Computed values

Crystal & Case & Functional & Remark & Result \\
\hline
SiO₂ with an amorphous structure & one CH4 molecule, static, min.-energy site, 1 cell, d(center–nearest atom) = 3.38 Å in pristine glass, min. contact d(H···O) = 2.82 Å & r²SCAN+rVV10 & a learned potential made the glass & net AIM charge on the molecule 0.01 e; internuclear distance of the longest bond in the molecule 1.092 Å; max. glass-atom displacement 0.04 Å; strain energy E_strain of the host glass 0.00 eV \\
trigonally bonded (sp²) a-BN & one N2 molecule, static, min.-energy site, 1 cell, d(center–nearest atom) = 3.23 Å in pristine glass, min. contact d(N···B) = 3.07 Å & r²SCAN+rVV10 & the glass is a bond-switching model; for the intact gas, which may also react with the glass & net AIM charge on the molecule -0.04 e; molecular bond length d 1.113 Å; max. glass-atom displacement 0.02 Å; strain energy E_strain of the host glass 0.00 eV \\
a-SiOC (9 at.% C, H-free, Si₄₂C₁₀O₆₄ supercell) & one H2 molecule, TS geometry at one supercell's bottleneck, ringed by 9 Si and 9 O atoms and centred 2.41 Å from the nearest atom of the empty host, with a closest H–O contact of 2.11 Å & r²SCAN+rVV10 & the glass is a bond-switching model & net AIM charge on the molecule 0.00 e; molecular bond length d 0.741 Å; max. glass-atom displacement 0.08 Å; strain energy E_strain of the host glass 0.03 eV \\
amorphous H₁₂Si₁₀₈ (a-Si:H, 10 at.% H) & one N2 molecule, transition state at the bottleneck of one cell, ring of 11 Si atoms, centered 1.28 Å from the nearest atom of the unperturbed glass, shortest contact N–H 2.22 Å & r²SCAN+rVV10 & a learned potential made the glass; for the intact gas, which may also react with the glass; the gas is partly an ion, which semilocal DFT favours & net AIM charge on the molecule -0.30 e; molecular bond length d 1.131 Å; max. glass-atom displacement 0.97 Å; strain energy E_strain of the host glass 0.97 eV \\
C₉₆H₅₄ model of a-C:H at 36 at% H & one H2 molecule, saddle point at one cell's diffusion bottleneck, centred 1.87 Å from the closest atom of the pristine glass, with a shortest contact of 1.81 Å (H–H) & r²SCAN+rVV10 & the glass is a bond-switching model & net AIM charge on the molecule 0.00 e; molecular bond length d 0.740 Å; max. glass-atom displacement 0.13 Å; strain energy E_strain of the host glass 0.04 eV \\
Si₄O₅N₂ with an amorphous structure & one H2O molecule, static, min.-energy site, 1 cell, d(center–nearest atom) = 2.3 Å in pristine glass, min. contact d(H···O) = 1.82 Å & r²SCAN+rVV10 & a learned potential made the glass; for the intact gas, which may also react with the glass & net AIM charge on the molecule 0.01 e; internuclear distance of the longest bond in the molecule 0.984 Å; max. glass-atom displacement 0.21 Å; strain energy E_strain of the host glass 0.63 eV \\
Si₂₇C₁₈O₄₅H₅₄ supercell representing low-k OSG (SiCOH) with 2 terminal methyls per 3 Si & one NH3 molecule, saddle point at one cell's diffusion bottleneck, centred 1.74 Å from the closest atom of the pristine glass, with a shortest contact of 2.08 Å (H–H) & r²SCAN+rVV10 & the glass is a bond-switching model; a lower path may be missing; the top is approximate, as no saddle converged & net AIM charge on the molecule 0.00 e; internuclear distance of the longest bond in the molecule 1.021 Å; max. glass-atom displacement 1.14 Å; strain energy E_strain of the host glass 0.27 eV \\
HfO₂ with an amorphous structure & one H2 molecule, static, min.-energy site, 1 cell, d(center–nearest atom) = 2.14 Å in pristine glass, min. contact d(H···O) = 2.08 Å & r²SCAN+rVV10 & a learned potential made the glass; bonds of the glass change; for the intact gas, which may also react with the glass & net AIM charge on the molecule -0.03 e; molecular bond length d 0.750 Å; max. glass-atom displacement 0.63 Å; strain energy E_strain of the host glass 0.06 eV \\
phosphosilicate glass (PSG) with P:Si = 1:8 (Si₃₂P₄O₇₄ model) & one CO molecule, most favorable site in one cell, center to nearest glass atom 3.05 Å before insertion, shortest contact after insertion 3.08 Å for O–O, no thermal motion & r²SCAN+rVV10 & the glass is a bond-switching model & net AIM charge on the molecule 0.00 e; molecular bond length d 1.136 Å; max. glass-atom displacement 0.05 Å; strain energy E_strain of the host glass 0.00 eV \\
amorphous SiBCN with 8 at.% H (Si₂₈B₂₄N₅₄C₈H₁₀ model) & one triplet O2 molecule, static, min.-energy site, 1 cell, d(center–nearest atom) = 2.52 Å in pristine glass, min. contact d(O···H) = 2.30 Å & r²SCAN+rVV10 & the glass is a bond-switching model; the search can miss sites where the gas takes an electron or reacts & net AIM charge on the molecule -0.08 e; molecular spin moment ratio μ_mol/μ_free 0.97; molecular bond length d 1.231 Å; max. glass-atom displacement 0.05 Å; strain energy E_strain of the host glass 0.01 eV \\
amorphous Y2O3 & one H2O molecule, at one cell's lowest site, centred 2.17 Å from the nearest atom of the undisturbed glass, closest contact H to O 1.32 Å, at rest & r²SCAN+rVV10 & a learned potential made the glass; for the intact gas, which may also react with the glass & net AIM charge on the molecule -0.12 e; internuclear distance of the longest bond in the molecule 1.088 Å; max. glass-atom displacement 0.32 Å; strain energy E_strain of the host glass 0.78 eV \\
carbon-doped oxide (SiCOH) with one CH3 for every three Si (amorphous Si₃₀C₁₀O₅₅H₃₀ model) & one NO molecule, static, min.-energy site, 1 cell, d(center–nearest atom) = 2.2 Å in pristine glass, min. contact d(O···H) = 2.57 Å & r²SCAN+rVV10 & the glass is a bond-switching model; the search can miss sites where the gas takes an electron or reacts; a lower site may be missing & net AIM charge on the molecule -0.02 e; molecular spin moment ratio μ_mol/μ_free 0.97; molecular bond length d 1.167 Å; max. glass-atom displacement 0.47 Å; strain energy E_strain of the host glass 0.03 eV \\
TiSi₂O₆ with an amorphous structure & one H2 molecule, static, min.-energy site, 1 cell, d(center–nearest atom) = 2.84 Å in pristine glass, min. contact d(H···O) = 2.82 Å & r²SCAN+rVV10 & a learned potential made the glass; bonds of the glass change; counted from a lower form of the glass & net AIM charge on the molecule 0.00 e; molecular bond length d 0.746 Å; max. glass-atom displacement 0.57 Å; strain energy E_strain of the host glass 0.00 eV \\
hydrogenated amorphous silicon carbon nitride (SiCN:H) with 39 at.% H (model composition Si₃₆N₂₂C₂₈H₅₄) & one N2 molecule, static, min.-energy site, 1 cell, d(center–nearest atom) = 2.17 Å in pristine glass, min. contact d(N···H) = 2.57 Å & r²SCAN+rVV10 & the glass is a bond-switching model & net AIM charge on the molecule -0.03 e; molecular bond length d 1.112 Å; max. glass-atom displacement 0.58 Å; strain energy E_strain of the host glass 0.06 eV \\
low-k organosilicate glass (SiCOH) with a 1:1 CH3:Si ratio (Si₂₂C₂₂O₃₃H₆₆ supercell) & one N2 molecule, single-cell bottleneck, center-to-nearest-atom distance 1.54 Å in the pristine glass, closest approach 2.46 Å between N and H, evaluated at the transition state & r²SCAN+rVV10 & the glass is a bond-switching model; the gas only turns or shifts at the saddle; the top is approximate, as no saddle converged & net AIM charge on the molecule -0.02 e; molecular bond length d 1.112 Å; max. glass-atom displacement 2.17 Å; strain energy E_strain of the host glass 0.47 eV \\
amorphous SiO_x (x = 1.75) in a supercell of composition Si₄₀O₇₀ & one H2O molecule, TS geometry at one supercell's bottleneck, ringed by 7 Si and 6 O atoms and centred 1.98 Å from the nearest atom of the empty host, with a closest H–O contact of 1.80 Å & r²SCAN+rVV10 & the glass is a bond-switching model & net AIM charge on the molecule -0.02 e; internuclear distance of the longest bond in the molecule 0.969 Å; max. glass-atom displacement 0.59 Å; strain energy E_strain of the host glass 0.48 eV \\